formula  system  functional  remark  energy change on moving Ba out of the middle of the film, negative if favorable [eV per Ba]
a free-standing (101) film of 6 cation layers cut from tetragonal (P42/nmc) Hf0.5Zr0.5O2  indexed on a 3.6 × 3.6 × 5.2 Å cell, Hf and Zr in alternate planes, bare, doped with 1 Ba for Hf and 1 O vacancy per 45 Å² cell, dopants in the outermost cation layer  r2SCAN+rVV10  this method missed its lab check; the doped film is only metastable; includes the doped film's leaving its phase with the dopants in the middle  -2.189
free-standing rock-salt (Fm-3m) MgO(100) slab with 7 cation layers  3×3 cell, bare, doped with 1 Ba for Mg per 79 Å² cell, dopants in the outermost cation layer  LDA on r2SCAN+rVV10 geometries  the same calculation in r2SCAN+rVV10 missed its lab check  -5.087
free-standing (-111) slab of monoclinic (P21/c) ZrO2 with 6 cation layers  bare, doped with 1 Ba for Zr and 1 O vacancy per 44 Å² cell, dopants in the outermost cation layer  PBEsol on r2SCAN+rVV10 geometries  the same calculation in r2SCAN+rVV10 missed its lab check  -2.743